a parallel bilayer of CdCl2 in AbC AbC stacking, sites lettered from the bottom, anions in capitals by rev-vdW-DF2 (remark: not checked against measurements) -> valence band edge Ev relative to the vacuum above the top surface -8.100 eV, conduction band edge with respect to the vacuum level above the slab -4.474 eV
clean AlN(10-10), C atom (in C2H6N; bonded to 3 H and N; C-N 1.42 Å) of reacted W(NtBu)2(NMe2)2 (split into C10H24N3W (on Al and N) and C2H6N (on Al)), coverage 0.59 per nm² by HSE06 ΔSCF on r²SCAN+rVV10 geometries (remark: not checked against measurements; other products may be lower) -> C 1s binding energy shift with respect to C bonded to 3 H and N in gas-phase BTBMW -0.34 eV
Si(100)-(2×1), with one Cl on each dimer atom, etch step (*Si)2(*SiCl)SiCl + HCl(g) → (*Si)2SiCl2 + *SiHCl (HCl breaking the Si-Si dimer bond; doped with As; As in place of a subsurface Si, two bonds from the site), 1.18 nm² cell by RPBE//r²SCAN+rVV10 (remark: not checked against measurements; a state is metallic, and so sensitive to the k-mesh) -> adsorption energy E_ads before reaction (negative = exothermic) 0.05 eV
amorphous InGaZnO4 (cooled at 3 K/ps), O atom (bonded to 2 Ga and 1 Zn; 2.97 Å from the defect) at an O vacancy with one H 3.4 Å away (charge -1; as H on metal; the missing O was bonded to 2 Ga and 2 Zn; the metals nearest to the vacant site are Zn at 1.3 Å, Zn at 1.6 Å, Ga at 2.3 Å, In at 2.8 Å and Ga at 3.2 Å) by LAK on r²SCAN geometries (remark: such values missed their lab check; a learned potential made the glass; it may ionize in a larger cell; metals trap two of the electrons, and in HSE06 such forms are almost never as stable as charge +1) -> ¹⁷O C_Q 3.69 MHz